Within RPBE//r2SCAN+rVV10, the ligand transfer F* + GaCl3 → Cl* + GaFCl2, which hands Cl to a top Zn atom (originally bonded to 5 F) on ZnF2(110) surface (periodic surface cell, 1.65 nm² in area) (remark: not checked against measurements) is found to have an energy of the deepest well located, relative to the separated reactants of -0.45 eV and a ΔE_reaction, most strongly bound state found to noninteracting products of 0.70 eV. Within ωB97M-V//r2SCAN+rVV10, the ligand transfer F* + SiHCl(CH3)2 → Cl* + SiHF(CH3)2, which hands Cl to a top Al atom (originally bonded to 4 F and 2 O) on AlOF in amorphous form (periodic surface cell, 1.39 nm² in area) (remark: not checked against measurements; one site of one small amorphous model; the starting site has a lower form) is found to have an energy of the deepest well located, relative to the separated reactants of -1.49 eV and a ΔE_reaction, most strongly bound state found to noninteracting products of 1.40 eV. The ligand transfer F* + TiCl4 → Cl* + TiFCl3, which hands Cl to a top Ga atom (originally bonded to 5 F) on GaF3 in amorphous form (periodic surface cell, 1.39 nm² in area) was studied in HSE06-D3(BJ)//r2SCAN+rVV10 (remark: not checked against measurements; one site of one small amorphous model), where its energy of the deepest well located, relative to the separated reactants equals -2.15 eV and its ΔE_reaction, most strongly bound state found to noninteracting products equals 1.55 eV. The ligand transfer F* + TiCl4 → Cl* + TiFCl3, which hands Cl to a top Sn atom (originally bonded to 5 O and 1 F) on fluorinated rutile SnO2(110) slab with 9.3 surface F per nm² (periodic surface cell, 1.29 nm² in area) was studied in RPBE//r2SCAN+rVV10 (remark: not checked against measurements; its electronic state is in doubt; sensitive to the slab's thickness), where its energy of the deepest well located, relative to the separated reactants equals 0.23 eV and its ΔE_reaction, most strongly bound state found to noninteracting products equals -0.56 eV. Within r2SCAN+rVV10, the ligand transfer F* + Hhfac → hfac* + HF, which hands hfac to a top Al atom (originally bonded to 6 F) on alpha-AlF3 (01-12), 6-fold coordinated site (periodic surface cell, 1.92 nm² in area) (remark: not checked against measurements) is found to have an energy of the deepest well located, relative to the separated reactants of -2.70 eV and a ΔE_reaction, most strongly bound state found to noninteracting products of 1.68 eV. The ligand transfer F* + CH3COCl → Cl* + CH3COF, which hands Cl to a top Ga atom (originally bonded to 3 F and 2 O) on fluorine-passivated β-Ga2O3(010) with 11.6 fluorine atoms per nm² (periodic surface cell, 1.37 nm² in area) was studied in ωB97M-V//r2SCAN+rVV10 (remark: not checked against measurements; the surface is metastable, as it has a lower form), where its energy of the deepest well located, relative to the separated reactants equals -1.70 eV. The ligand transfer F* + Si(CH3)4 → CH3* + SiF(CH3)3, which hands CH3 to a top Ga atom (originally bonded to 3 N and 3 F) on GaN(0001), with three F for every four top Ga atoms (1.40 nm² cell) was studied in r2SCAN+rVV10 (remark: not checked against measurements; the polar slab has an unscreened field), where its energy of the deepest well located, relative to the separated reactants equals -2.15 eV. The ligand transfer F* + AlCl2(CH3) → Cl* + AlFCl(CH3), which hands Cl to a top Sc atom (originally bonded to 5 F) on ScF3(100) at its fivefold site (periodic surface cell, 1.62 nm² in area) was studied in r2SCAN+rVV10 (remark: not checked against measurements), where its energy of the deepest well located, relative to the separated reactants equals -3.49 eV and its ΔE_reaction, most strongly bound state found to noninteracting products equals 3.29 eV. Within RPBE//r2SCAN+rVV10, the ligand transfer F* + AlCl(CH3)2 → CH3* + AlFCl(CH3), which hands CH3 to a top Hf atom (originally bonded to 5 F and 1 O) on amorphous HfO2 film surface carrying 6.7 fluorine atoms per nm² (periodic surface cell, 1.19 nm² in area) (remark: not checked against measurements; one patch of a glass that a learned potential made; the surface is metastable, as it has a lower form) is found to have an energy of the deepest well located, relative to the separated reactants of -0.46 eV and a ΔE_reaction, most strongly bound state found to noninteracting products of 0.90 eV.